{"formula": "model ruthenium native oxide, disordered RuO2 on Ru(0001), OH density 3.8 per nm²", "case": "reaction HfCpCl3 → Hf(C5H5)Cl2* + Cl* (HfCpCl3 = trichloro(cyclopentadienyl)hafnium), 1.57 nm² cell", "xc": "rev-vdW-DF2//r²SCAN+rVV10", "remark": "not checked against measurements; its electronic state is in doubt; one patch of a glass that a learned potential made", "reaction energy (from the separated reactants to the adsorbed products, with the surface annealed) [eV]": -1.82}
{"formula": "amorphous HfO2 with 6.7 OH/nm²", "case": "reaction [C4H9S]* + LaCp3 → C5H5* + [C4H9S]La(C5H5)2* (LaCp3 = tris(cyclopentadienyl)lanthanum) at a full inhibitor layer of butanethiol (bound by BuSH + OH* → C4H9S* + H2O; 3.3 per nm²), 1.19 nm² cell", "xc": "r²SCAN+rVV10", "remark": "not checked against measurements; in the adsorbed product the ligand only bridges to the surface; one patch of a glass that a learned potential made", "reaction energy (from the separated reactants to the adsorbed products) [eV]": -0.54}
{"formula": "pristine Pt(111)", "case": "reaction MoO2(acac)2 → MoO2(acac)* + acac* (MoO2(acac)2 = bis(acetylacetonato)dioxomolybdenum), 1.67 nm² cell", "xc": "RPBE//r²SCAN+rVV10", "remark": "not checked against measurements; a structure isn't fully relaxed; its electronic state is in doubt", "reaction energy (from the separated reactants to the adsorbed products) [eV]": 1.55}
{"formula": "amorphous SiO2 with 4.1 OH/nm²", "case": "reaction [C7H5O2]* + Ru(tmm)(CO)3 → [C7H5O2]Ru(tmm)(CO)2* + CO (Ru(tmm)(CO)3 = tricarbonyl(trimethylenemethane)ruthenium) at a full inhibitor layer of benzoic acid (bound by PhCOOH + OH* → C7H5O2* + H2O; 3.4 per nm²), less one molecule per cell,, 1.45 nm² cell", "xc": "r²SCAN+rVV10", "remark": "not checked against measurements; one patch of a glass that a learned potential made; the slab has a lower form", "reaction energy (from the separated reactants to the adsorbed products) [eV]": 0.58, "reaction energy (from the separated reactants to the separated products) [eV]": 0.70}
{"formula": "pristine Ru(0001)", "case": "reaction C6H18NSi2* → CH2* + C5H16NSi2* at a full inhibitor layer of hexamethyldisilazane (bound by SiMe3(NHSiMe3) → Si2C6H18N* + ½ H2; 1.9 per nm²), 1.57 nm² cell", "xc": "r²SCAN+rVV10", "remark": "this method missed its lab check on layers' densities and losses; the products may lie far above their lowest places", "reaction energy (to the adsorbed products) [eV]": -0.32}
{"formula": "pristine W(110)", "case": "reaction Mo(MeCp)(CO)2(NO) → Mo(MeCp)(CO)2(NO)* (between the inhibitors; Mo(MeCp)(CO)2(NO) = dicarbonyl(methylcyclopentadienyl)(nitrosyl)molybdenum) at a full inhibitor layer of butanethiol (bound by BuSH → C4H9S* + ½ H2; 6.1 per nm²), less one molecule per cell,, 1.48 nm² cell", "xc": "optB88-vdW//r²SCAN+rVV10", "remark": "not checked against measurements; the reference layer relaxed to a lower form", "reaction energy (from the separated reactants to the adsorbed products) [eV]": -1.50}
{"formula": "Si(100)-(2×1):OH,H (one pair per dimer, OH confined to one side of the dimer row)", "case": "reaction O-H* + Hf(MeCp)2Me(OMe) → O-Hf(MeCp)2(OMe)* + CH4 (Hf(MeCp)2Me(OMe) = methoxo(methyl)bis(methylcyclopentadienyl)hafnium), 1.18 nm² cell", "xc": "HSE06-D3(BJ)//r²SCAN+rVV10", "remark": "not checked against measurements", "reaction energy (from the separated reactants to the adsorbed products) [eV]": -2.87, "reaction energy (from the separated reactants to the separated products) [eV]": -2.68, "desorption energy of the gaseous product [eV]": 0.19}
{"formula": "amorphous Si3N4 with 4.3 NH2 and 4.3 NH per 100 Å² of surface", "case": "reaction N-H* + Ni(dmap)2 → N-Ni(dmap)* + Hdmap (Ni(dmap)2 = bis(1-dimethylamino-2-propoxo)nickel), 2.33 nm² cell", "xc": "r²SCAN+rVV10", "remark": "not checked against measurements; a structure isn't fully relaxed; its edge-sharing tetrahedra may be unusually reactive; one patch of a glass that a learned potential made; the slab has a lower form", "reaction energy (from the separated reactants to the adsorbed products) [eV]": -0.08, "desorption energy of the gaseous product [eV]": 0.99}